DFT results

[transition-state theory on r2SCAN+rVV10 with RPBE's prefactor] single Mo atom adsorbed at the B step edge (triangular microfacet) of Co(0001) (remark: this method missed its lab check on barriers; the prefactor is assumed, and may be tenfold off; only a scale, as the barrier is under 3 kT): per-path rate constant for interlayer exchange down the step at 250 °C = 3.6e+11 s⁻¹, per-path rate constant for interlayer exchange down the step at 400 °C = 5.9e+11 s⁻¹
[transition-state theory on PBEsol with r2SCAN+rVV10's prefactor] isolated Rh adatom at the A-type step (square microfacet) of Ag(111) (remark: the same calculation in r2SCAN+rVV10 missed its lab check on barriers; the adatom is metastable, as it's lower once it enters or rearranges the surface; the prefactor is assumed, and may be tenfold off): per-path rate constant for interlayer exchange down the step at 25 °C = 2.9e+10 s⁻¹, per-path rate constant for interlayer exchange down the step at 100 °C = 6.3e+10 s⁻¹